Calculated properties

Compound	Case	Functional	Remark	DOS near E_F (about ±0.4 eV) [states/eV per atom]
delta-AuSn	substitutional Ni on the Au site (Ni_{Au}), on 1 of 16 sublattice sites	DFT (r2SCAN)	doubtful	0.304